Computed values

crystal; space group; system; theory; enthalpy of formation [eV/atom]
Zn2AlInP2S2; R3m; 1 + 1 superlattice; SevenNet-l3i5 (machine-learned potential); -0.59